First-principles data

r²SCAN gives the (110) surface of TaNb2W3 (P4/mmm) (6.8 Å film) a D(E) averaged from about 0.2 eV below to about 0.2 eV above E$_{F}$ of 0.911 states/eV per atom.
GGA-PBEsol predicts that the (001) facet of VCoAs (Pnma) (t$_{film}$ = 3.4 Å) has a D(E) averaged from about 0.2 eV below to about 0.2 eV above E$_{F}$ of 1.244 states/eV per atom, a spin polarization around the Fermi energy of -13.18 % and a maximum site-projected spin moment of 0.112 Bohr magnetons.
LDA gives a film with its surfaces parallel to the (110) planes of WRh$_{8}$ (~11 Å thick ({100} of the parent cubic lattice), outermost Rh replaced by Pt) a D(E) averaged from about 0.2 eV below to about 0.2 eV above E$_{F}$ of 0.934 states/eV per atom.
r²SCAN gives the (10$\bar{1}$0) facet of CoCuSn$_{6}$ (R$\bar{3}$) (t$_{film}$ = 3.5 Å) a D(E) averaged from about 0.2 eV below to about 0.2 eV above E$_{F}$ of 0.533 states/eV per atom.
r²SCAN gives the (110) facet of ScHfRuCo (P4mm) (t$_{film}$ = 6.7 Å) a D(E) averaged from about 0.2 eV below to about 0.2 eV above E$_{F}$ of 0.785 states/eV per atom, a spin polarization around the Fermi energy of -17.84 % and a maximum site-projected spin moment of 1.446 Bohr magnetons.
r2SCAN+SOC predicts that the (100) surface of Ti2NbB4 (Immm) (7.6 Å film) has a D(E) averaged from about 0.2 eV below to about 0.2 eV above E$_{F}$ of 0.472 states/eV per atom.
HSE predicts that the (010) facet of Pt$_{2}$NiCuAl$_{6}$ (Cm) (t$_{film}$ = 8.3 Å) (remark: doubtful) has a D(E) averaged from about 0.2 eV below to about 0.2 eV above E$_{F}$ of 0.294 states/eV per atom.
WC gives Hf$_{3}$Mn$_{2}$Ag (P4/mmm) a D(E) averaged from about 0.2 eV below to about 0.2 eV above E$_{F}$ of 0.817 states/eV per atom.